DFT results

Calculations on Cd2Ag2Cs2Te3Se (C2) with optB88-vdW yield an electron effective mass of 0.14 m_e.

Calculations on BiAlBa2O6 (Fm-3m) with mBJ yield an electron effective mass of 0.18 m_e.

With r2SCAN, we obtain for SnGe4SSe4 (R3m) an electron effective mass of 0.24 m_e.

Calculations on Na2CsSb (R3m) with revTPSS yield an electron effective mass of 0.12 m_e.

With mBJ, we obtain for BaLi4P2 (R-3m) an electron effective mass of 0.54 m_e.

Calculations on SrBaAsBr (R3m) with vdW-DF yield an electron effective mass of 0.26 m_e.

Calculations on BaPO3 (Fm-3m) with SCAN yield an electron effective mass of 0.32 m_e.

Calculations on Ga2Te5 (Cmc21) with r²SCAN+D3(BJ) yield an electron effective mass of 0.31 m_e.

Calculations on In2La2O2Se3S (Pmc21) with TASK yield an electron effective mass of 0.43 m_e.

With HISS, we obtain for SnCdAg2S2Se2 (C2) an electron effective mass of 0.16 m_e.

Calculations on InRbSbH (P3m1) with PBEsol yield an electron effective mass of 0.06 m_e.

Calculations on MgSnS2 (P63mc) with MS2 yield an electron effective mass of 0.43 m_e.

Calculations on PtNiBr6 (R-3) with TASK (remark: not the ground state) yield an electron effective mass of 1.36 m_e.

Calculations on AlCsS2 (C2/c) with r2SCAN yield an electron effective mass of 0.34 m_e.

Calculations on Pb2Mg2SSe3 (P3m1) with PBEsol yield an electron effective mass of 0.41 m_e.

With r2SCAN, we obtain for In3CuP2Te2 (P-4m2) (remark: doubtful: the gap is so narrow that the bands may be inverted) an electron effective mass of 0.04 m_e.